Computed values

Q: What does PBEsol give for PdTi₂Si₂ (space group P4/mbm)?
A: The stiffness matrix element C33 is 229.9 GPa, the stiffness matrix element C44 is 129.4 GPa, the Poisson's ratio (Hill) is 0.246, the longitudinal acoustic velocity (polycrystalline average) is 7.206 km/s, the polycrystalline transverse sound velocity is 4.181 km/s and the θD from the mean sound velocity is 566.8 K.

Q: What does PBEsol give for VTa₃ (space group Cmcm)?
A: The electron-phonon resistivity at 300 K is 23.9 μΩ-cm.

Task: estimate the r2SCAN result for AgAuPdY (space group I4̄m2).
Answer: formation energy per atom -0.63 eV per atom

Q: What does r2SCAN give for Rb2NbF4 (space group I4/mmm)?
A: The lowest ω_opt(Γ) (< 0 if imaginary) is 22.36 cm⁻¹.

Q: What does r2SCAN give for Mg2RuInGa2 (space group C2/m) (remark: doubtful: the cell and its end members may not have kept one structure)?
A: The formation energy referenced to the R3̄m phases of Mg₂RuGa₃ and Mg₂RuIn₃ is 22.54 meV atom⁻¹.

Task: estimate the r2SCAN result for MnLaSbO₆ (space group P312) (-3% biaxial strain parallel to (101̄0)).
Answer: magnetic moment per atom 0.33 μB/atom

Q: What does r2SCAN give for TaNbAu2 (space group P4/mmm)?
A: The volume per atom is 17.3 Å^3/atom.

Task: estimate the r2SCAN result for ordered In₀.₅Ga₀.₅BN₂ (space group Amm2) ([010] axis strained by +3.6%, remaining dimensions unchanged) (remark: without LO-TO splitting).
Answer: highest Γ-point phonon frequency 921 cm⁻¹

Q: What does PBEsol give for TaMg₂N₃ (space group C2/c)?
A: The ε(0) is 22.4.

Task: estimate the PBEsol result for Si₃As₄ (space group P4̄3m).
Answer: volume per atom 21.1 Å^3/atom

Task: estimate the HSE06 result for RuZr₂Ge (space group P2₁/m).
Answer: formation energy per atom -0.78 eV per atom

Task: estimate the HSE06+D3(BJ) result for vanadium disulfide (space group R3̄m) (-1.6% biaxial strain parallel to (0001)).
Answer: calculated energy band gap 0.00 eV

Q: What does r2SCAN give for OsV₂ (space group P3̄m1)?
A: The lowest ω_opt(Γ) (< 0 if imaginary) is 164.5 cm⁻¹.

Q: What does HSEsol give for VCu2 (space group Cmcm)?
A: The electronic DOS in a window of about ±0.4 eV centered on the Fermi energy is 0.422 states/eV per atom and the maximum phonon frequency at Γ (simulation cell) is 310.1 cm⁻¹.

Task: estimate the vdW-DF2 result for NaLiMgTe2 (space group P3m1).
Answer: lowest ω_opt(Γ) (< 0 if imaginary) 58.60 cm⁻¹

Task: estimate the HSE06 result for SrRuP (space group P4/nmm).
Answer: calculated energy band gap 0.00 eV

Task: estimate the PBEsol result for ordered Ba₀.₅Ca₀.₅ZnAg (space group P3̄m1).
Answer: stiffness matrix element C33 47.88 GPa, stiffness matrix element C44 12.02 GPa, polarization-averaged intraband plasma energy 4.426 eV, basal-plane Drude plasma energy ħω_p 5.076 eV, direction-averaged resistivity scaling figure of merit (ρ0λ) 15.44 10⁻¹⁶ Ω m² and in-plane ρ0 × λ (⊥ c) 12.36 10⁻¹⁶ Ω m²

Q: What does PBEsol give for NiIr₃Si₂ (space group P4̄m2)?
A: The formation energy per atom is -0.49 eV per atom.

Q: What does r2SCAN give for Ca₂SbBr (space group P4/mmm)?
A: The effective mass of electrons is 0.18 m_0.

Q: What does LDA give for PtV₆Si (space group Pm3̄)?
A: The longitudinal acoustic velocity (polycrystalline average) is 6.674 km/s, the polycrystalline transverse sound velocity is 3.569 km/s and the θD from the mean sound velocity is 508.8 K.

Task: estimate the HSE06 result for RuLiZn2 (space group P4/mmm).
Answer: B0 121 GPa

Q: What does r2SCAN give for AuAgLaMg (space group R3m)?
A: The volume per atom is 23.7 Å^3/atom.

Q: What does Stillinger-Weber (force field) give for Hg₃Cd₃S₂Se₄ (space group P3m1)?
A: The B0 is 56 GPa.

Q: What does r2SCAN give for HgK₂SiSe₄ (space group I4̄2m) (under uniaxial strain of +2.4% in the [001] direction) (remark: without LO-TO splitting)?
A: The highest Γ-point phonon frequency is 395 cm⁻¹.